PBEsol run on TiRhAl2 [P4/mmm], lattice parameters set to TiAgAl2 values finished: D(E) averaged from about 0.2 eV below to about 0.2 eV above EF = 0.836 states/eV per atom, avg. Fermi velocity vF = 3.278 10⁵ m/s, orientationally averaged unscreened plasma frequency = 4.268 eV, ħω_p,ab = 4.641 eV, ħω_p,c = 3.399 eV, direction-averaged resistivity scaling figure of merit (ρ0λ) = 11.35 10⁻¹⁶ Ω m²